DFT results

According to r²SCAN+rVV10, an M-phase (P21/c) Hf$_{0.5}$Zr$_{0.5}$O$_{2}$ ($\bar{1}$11) film with 6 layers of metal ions and vacuum on both sides (Hf and Zr in alternate planes, bare, doped with 1 Ti for Hf per 44 Å² cell, dopants in the outermost cation layer) (remark: not checked against measurements) has a dopant formation energy with rutile TiO$_{2}$ as source and monoclinic HfO$_{2}$ as sink of 0.072 eV per Ti and a doping-induced change in the vacuum level difference (dopant-side surface minus opposite surface) of 0.18 eV.